{"formula": "CaGe₃S₄", "sg": "Pm", "xc": "HSE06", "theoretical minimum vertical band gap [eV]": 1.092}
{"formula": "GaAl₄Sb₅", "sg": "I-4m2", "xc": "r2SCAN", "theoretical minimum vertical band gap [eV]": 1.212, "experiment": "Al0.8Ga0.2Sb (alloy, F-43m): band gap 1.49 eV (300 K, cast ingot, p-type 8.6e17 to 2.8e18 cm-3, optical)"}
{"formula": "In₃GaPAs₃", "sg": "Amm2", "xc": "HSE06", "theoretical minimum vertical band gap [eV]": 0.424}
{"formula": "wurtzite beryllium sulfide", "case": "+2% biaxial strain in the (0001) plane, other dimensions held", "xc": "HSE06", "theoretical minimum vertical band gap [eV]": 5.987}
{"formula": "Hf₃S₂SeTe₃", "sg": "R3", "xc": "r2SCAN+rVV10", "remark": "doubtful: the gap is so narrow that the bands may be crossed or inverted", "theoretical minimum vertical band gap [eV]": 0.874}
{"formula": "CsScSeTe", "sg": "R3m", "xc": "MS-B86bl", "theoretical minimum vertical band gap [eV]": 1.877}
{"formula": "As2S3", "sg": "C2/m", "case": "on the lattice of As2Se3", "xc": "HSE12", "theoretical minimum vertical band gap [eV]": 1.599, "experiment": "unstrained As2S3 (phase not stated): smallest direct gap 2.9 eV (single crystal, 10 K, strong direct-transition edge, optical absorption)"}
{"formula": "Sn₂Pt₂S₇Te", "sg": "Cm", "xc": "HSEsol", "theoretical minimum vertical band gap [eV]": 1.447}